Calculations on a 4H-SiC crystal grown at 1800 °C (anion share 0.8) with Al incorporated at 10^20.1 cm⁻³ with VASP (PBEsol) yield a log10 of the hole concentration in cm⁻³ of 19.57, a log10 of the compensating charge density in cm⁻³ of 15.99 and a chemical potential excess over saturation of -0.204 eV.